Simulation summary

Q: What does r2SCAN molecular dynamics give for one impact of a neutral 50 eV Ar atom on rearranged form of amorphous SiO2 with F (incident along the normal, aimed at a point 0.1 Å from the middle of the widest gap between the top atoms, on a line that passes 1.84 Å from F 0.5 Å below the top and 1.56 Å from O 1.2 Å below the top, slab at 0 K, depths below the host's highest atom, negative above it) (remark: one trajectory, not a mean; a learned potential made the glass)?
A: The slab KE at t = 27.2 fs is 5.34 eV, the slab KE at t = 31.9 fs is 4.65 eV, the slab KE at t = 41.7 fs is 11.70 eV, the slab KE at t = 43.1 fs is 13.89 eV, the slab KE at t = 72.7 fs is 15.95 eV and the slab KE at t = 138.9 fs is 18.99 eV.

Q: What does r2SCAN give for Ti<sub>i</sub> diffusion in Ta<sub>2</sub>N [P-31m]?
A: The Bader charge on Ti at the saddle point is 0.32 e, the magnetic moment of Ti at the transition state is 0.0 μ_B, the defect relaxation volume in the saddle-point configuration is 16.8 Å³, the d<sub>min</sub>(Ti-N) at the TS is 2.37 Å and the d<sub>min</sub>(Ti-Ta) at the TS is 2.39 Å.

Task: estimate the r2SCAN result for H_i defect in amorphous In-Zn oxide, cation ratio In:Zn = 5:1 (+1 charge, hydroxyl H on an O linked to In at 2.30, 2.30, 2.33 Å, next O at 1.68 Å from H) (remark: a learned potential made the glass; this method's wavenumbers just missed their lab check).
Answer: calculated harmonic O-H stretch frequency 3116 cm^-1, R_O-H 0.996 Å and Bader charge on H 0.62 e

Q: What does rev-vdW-DF2 give for an ordered monolayer of the thiol C10H5F17S (R-SH → RS* + ½ H2, R = 1H,1H,2H,2H-perfluorodecyl) on Cu(111) (clean surface) (areal density 2.6 nm⁻², 1-molecule supercell) (remark: not checked against measurements)?
A: The substrate workfunction (WF) before SAM deposition is 5.08 eV.

Q: What does r2SCAN give for Cl<sub>i</sub> in Rh [Fm-3m] (most favorable position, Cl 6-fold coordinated by Rh)?
A: The Bader charge on Cl is -0.41 e and the chlorine atomic volume V from Bader partitioning is 10.4 Å³.

Q: What does r2SCAN give for substitutional F at the O site in low-density amorphous InGaZnO<sub>4</sub> (ρ = 5.24 g/cm³) (on a host O site, original nearest neighbours Zn (1.86 Å), Zn (1.89 Å) and In (2.05 Å)) (remark: a learned potential made the glass; not checked against measurements; one site in one model; in a larger cell the conduction band may take its electrons; includes a lasting rearrangement of the glass)?
A: The E<sub>c</sub> − ε(1+/1-) is -0.82 eV.

Q: What does DD-r2SCAN give for Cu<sub>Ga</sub> in cubic GaAs (most stable configuration of each charge state)?
A: The Ω<sub>rel</sub> at q = 0 is -5.0 Å³, the dE_f/dε for biaxial strain in the (001) plane, tension positive, q = 0 is 27 meV/%, the minimum ∂E<sub>form</sub>/∂ε over orientations, uniaxial tension along [110] with lateral relaxation, charge state 0 is 2 meV/% and the maximum ∂E<sub>form</sub>/∂ε over orientations, uniaxial tension along [110] with lateral relaxation, charge state 0 is 24 meV/%.

Q: What does r2SCAN+rVV10//rev-vdW-DF2 give for the surface reaction CH<sub>3</sub>C(CH)O_ads → CH<sub>3</sub>C(C)O_ads + H_ads on single-crystal Mo(110) (remark: the same calculation in rev-vdW-DF2 missed its lab check)?
A: The transition-state energy relative to the adsorbed reactant is 0.74 eV.